BaSe3 in Aea2
functional: r2SCAN+rVV10
net magnetic moment: 0.00 μB per atom

La2W3O12 in C2/c, (110) facet
functional: r2SCAN
remark: perhaps lowered by a distortion
surface energy: 0.55 J/m²